DFT results

* monoclinic ZrO2 [P21/c], C on O's site next to N on O's site, charge +1, on the O site with 3 Zr at 2.05 to 2.16 Å: r²SCAN Zr Bader charge (one atom, 2.0 Å from the defect center) 2.47 e, mean QTAIM charge q(O) of 2 atoms 2.6 Å from the centre of the defect -1.33 e, Zr Bader charge (one atom, 2.6 Å from the defect center) 2.55 e, Zr Bader charge (one atom, 2.7 Å from the defect center) 2.62 e, O Bader charge (one atom, 2.8 Å from the defect center) -1.27 e, O Bader charge (one atom, 2.9 Å from the defect center) -1.36 e